Computed values

AM05 run on MgCu2-type ZrFe2, -0.5% biaxial strain in the (001) plane finished: average DOS within approximately ±0.2 eV of the Fermi level = 0.875 states/eV per atom, spin polarization near the Fermi level = -15.45 %, maximum site-projected spin moment = 1.688 μB [experimental value: unstrained ZrFe2 (MgCu2 type, Fd-3m): ordered moment 1.56 μB (for Fe)]
HSE06 run on A15 niobium-three-tin (Pm-3n) (remark: doubtful: the cell's symmetry or starting geometry may have kept it from a lower structure) finished: average DOS within approximately ±0.2 eV of the Fermi level = 1.238 states/eV per atom
LDA run on trinickel aluminide (Cmmm) finished: average DOS within approximately ±0.2 eV of the Fermi level = 0.877 states/eV per atom, ΔE relative to Pm-3m = 71.60 meV atom⁻¹
LDA run on SrCoHgGa2 (P4/mmm) finished: average DOS within approximately ±0.2 eV of the Fermi level = 0.562 states/eV per atom
LDA run on SnSi4C3Ge2 (Imm2) finished: average DOS within approximately ±0.2 eV of the Fermi level = 0.177 states/eV per atom
AM05 run on MnCo4Al2In (Pmmm) finished: average DOS within approximately ±0.2 eV of the Fermi level = 0.603 states/eV per atom, spin polarization near the Fermi level = 42.13 %, maximum site-projected spin moment = 2.931 μB
r2SCAN run on CuAu6In2 (C2/m) finished: average DOS within approximately ±0.2 eV of the Fermi level = 0.283 states/eV per atom
BEEF-vdW run on alpha-TiAu, +2% biaxial strain in the (001) plane, other dimensions held finished: average DOS within approximately ±0.2 eV of the Fermi level = 0.576 states/eV per atom, average band velocity magnitude at EF = 3.696 10⁵ m/s, strain energy = 10.89 meV atom⁻¹, mean biaxial stress (tension positive) = 5.098 GPa